We ran DFT (PBEsol) on the (010) surface of Hf2Zr2NbN5 [Imm2] (6.8 Å film) and found that its surface energy is 1.6 J/m².